Calculated properties

## monoclinic MgZnO2 (space group Cm), ε_biax = -1% in the (100) plane
PBEsol results
remark: doubtful
directional harmonic mean hole mass ⟨1/m_h*⟩⁻¹: 1.033 mₑ

## rhombohedral BaSrHfZrO6 (space group R-3m), uniaxial [1-100] strain of +2%, laterally clamped
PBEsol results
remark: doubtful
directional harmonic mean hole mass ⟨1/m_h*⟩⁻¹: 1.204 mₑ

## 4H-SiC (space group P63mc)
revPBE results
directional harmonic mean hole mass ⟨1/m_h*⟩⁻¹: 0.602 mₑ
experiment: hole mass 1 m_e (4H, 300 K)

## tetragonal SnWO5 (space group I4mm), 3 GPa
PBE results
remark: doubtful
directional harmonic mean hole mass ⟨1/m_h*⟩⁻¹: 1.553 mₑ

## orthorhombic Mg5ZnSe6 (space group Cmmm)
PBEsol results
directional harmonic mean hole mass ⟨1/m_h*⟩⁻¹: 0.491 mₑ

## AlNbO4 (space group P-4m2)
PBE results
remark: doubtful
directional harmonic mean hole mass ⟨1/m_h*⟩⁻¹: 1.064 mₑ

## HfZr2SiO8 (space group Pm)
r2SCAN results
directional harmonic mean hole mass ⟨1/m_h*⟩⁻¹: 2.131 mₑ

## cubic perovskite rubidium germanium triiodide
r2SCAN results
directional harmonic mean hole mass ⟨1/m_h*⟩⁻¹: 0.043 mₑ